Computed values

## reaction Hf(MeCp)(NH3)* → Hf(NH3)* + (MeCp)* on Hf/N-terminated HfN(100)
optB88-vdW//rev-vdW-DF2 results
remark: this method puts whole depositions too far uphill
ΔE_rxn (species adsorbed separately): 0.76 eV

## amorphous La2O3, reaction La-O + H2 → La-H + H-O of one molecule with one La-O bond, at one 2.31 Å bond picked as typical, with the attacked La bonded to 5 O, and the leaving O to 4 La at angles of 98°, 103° and 124° to the bond
PBE0-D3(BJ) on r²SCAN+rVV10 geometries results
remark: the same calculation in r2SCAN+rVV10 missed its lab check on reaction energies; a learned potential made the glass; other bonds change too; the search is unsure in glasses with a metal; the attacked bond doesn't fully break
E(product) − E(empty glass) − E(free molecule): 0.07 eV

## hydrogenated amorphous silicon carbonitride (SiCN:H) with 21% H (modelled as Si46N32C26H28), reaction Si-C + HCl → Si-Cl + H-C of one molecule with one Si-C bond, at one 1.96 Å bond picked for a low transition state and as typical, with the attacked Si bonded to 2 N and 2 C, and the leaving C to 1 H and 3 Si at angles of 106°, 114° and 120° to the bond
r²SCAN+rVV10 results
remark: this method missed its lab check on reaction energies; the glass is a bond-switching model; this glass's gap and easiest reactions may be those of defects
E(product) − E(empty glass) − E(free molecule): -1.29 eV

## *Ti(CH₃)Cl₃ + *AlH₃ → *Ti(CH₃)Cl₂ + *AlH₃Cl on Al-terminated Al₃Ti(110)
optB88-vdW//rev-vdW-DF2 results
remark: this method puts whole depositions too far uphill
ΔE_rxn (species adsorbed separately): 0.28 eV

## conversion of Co(acac)3 adsorbed on Co(0001) to surface-bound Co(CH₃C(O)CHC(CH₂)O)(acac)2 plus one hydrogen adatom, acac: acetylacetonate
r²SCAN+rVV10//rev-vdW-DF2 results
remark: this method puts whole depositions too far uphill; its magnetic state may differ from rev-vdW-DF2's
ΔE_rxn (species adsorbed separately): -0.44 eV

## glassy As₂Se₃, reaction As-As + H2 → As-H + H-As of one molecule with one As-As bond, at one 2.51 Å bond picked for a low transition state and as typical, with the attacked As bonded to 1 Se and 2 As, and the leaving As to 2 Se and 1 As at angles of 89° and 107° to the bond
PBE0-D3(BJ) on r²SCAN+rVV10 geometries results
remark: the same calculation in r2SCAN+rVV10 missed its lab check on reaction energies; a learned potential made the glass
E(product) − E(empty glass) − E(free molecule): 0.42 eV

## glassy HfSiO₄, reaction Si-O + CH3OH → Si-OCH3 + H-O of one molecule with one Si-O bond, mean of representative bonds, n = 3
PBE0-D3(BJ) on r²SCAN+rVV10 geometries results
remark: the same calculation in r2SCAN+rVV10 missed its lab check on reaction energies; a learned potential made the glass; the search is unsure in glasses with a metal; at some sites the attacked bond doesn't fully break
E(product) − E(empty glass) − E(free molecule): 0.80 eV

## reaction AlH(iPr-amd)* → AlH* + iPr-amd* on Al/Cu-terminated η2-CuAl(001) (axes b < c < a), iPr-amd: N,N'-diisopropylacetamidinate
r²SCAN+rVV10//rev-vdW-DF2 results
remark: this method puts whole depositions too far uphill
ΔE_rxn (species adsorbed separately): 0.17 eV

## reaction Al(CH3CH(CH2)CH3)2(hfac)* → Al(CH3CH(CH2)CH3)(hfac)* + CH3CH(CH2)CH3* on Al/Cu-terminated θ-CuAl2(101), hfac: hexafluoroacetylacetonate
r²SCAN+rVV10//rev-vdW-DF2 results
remark: this method puts whole depositions too far uphill; the surface itself rearranges
ΔE_rxn (species adsorbed separately): -0.63 eV

## bond-breaking step H₂O* → OH* + H* on oxygen-precovered rhodium (211), 7.5 O nm⁻², surface cell area 1.07 nm²
r²SCAN+rVV10//rev-vdW-DF2 results
remark: not checked against measurements; the slab's lower magnetic state isn't used
ΔE_rxn (species adsorbed separately): 0.04 eV

## glassy InGaZnO₄, reaction Zn-O + HCl → Zn-Cl + H-O of one molecule with one Zn-O bond, for one 2.05 Å bond chosen for a low-energy transition state, attacked Zn bonded to 4 O, leaving O bonded to 2 Ga and 2 Zn at 99°, 113° and 126° to that bond
r²SCAN on r²SCAN+rVV10 geometries results
remark: the same calculation in r2SCAN+rVV10 missed its lab check on reaction energies; a learned potential made the glass; other bonds change too; the search is unsure in glasses with a metal; the molecule falls apart with no barrier
E(product) − E(empty glass) − E(free molecule): 0.01 eV

## bare (0001) surface of α-Al₂O₃, ligand transfer O* + BF3 → O-BF2* + F*, which hands F to a top Al atom (originally bonded to 3 O), 1.37 nm² surface cell
r²SCAN+rVV10 results
remark: not checked against measurements; other bonds change too
product energy with respect to the separated reactants: -2.55 eV